According to RPBE//r²SCAN+rVV10, the reaction O-H* + AlMe2(OiPr) → O-AlMe(OiPr)* + CH4 (first ligand exchange) on amorphous InGaZnO4 with a surface OH density of 6.9 nm⁻² (1.16 nm² supercell) (remark: not checked against measurements; one patch of a glass that a learned potential made) has a reaction energy (from the separated reactants to the separated products) of -2.51 eV, a reaction energy (from the separated reactants to the adsorbed products, before desorption) of -2.37 eV and a desorption energy of the gaseous product of -0.14 eV.
According to transition-state theory on ωB97M-V//r²SCAN+rVV10, the reaction O-H* + HfCl4 → O-HfCl3* + HCl at a full inhibitor layer of pivalic acid (bound by tBuCOOH + OH* → C5H9O2* + H2O; 2.8 per nm²) on amorphous SiO2 with 4.1 OH/nm² (1.45 nm² supercell, gas pressure 10 Pa) (remark: not checked against measurements; one patch of a glass that a learned potential made; the slab has a lower form; with estimated vibrations) has a Arrhenius activation energy of the reaction from the adsorbed state (250 °C) of 0.73 eV, a log10 of the rate constant of the reaction from the adsorbed state in s⁻¹ (250 °C) of 6.1, a log10 of the reverse rate constant in s⁻¹ (250 °C) of 10.9 and a log10 of the reaction probability per collision (250 °C) of 0.0.